Calculated properties

We ran PET-OMAD-S+D3(BJ) (machine-learned potential) on Sn2BiSbSe2S3 [Cm] and found that its atomic volume is 24.9 Å3/atom.

We ran r²SCAN on Hf1 Mo3 Si3 V2 [Amm2] and found that its atomic volume is 14.8 Å3/atom.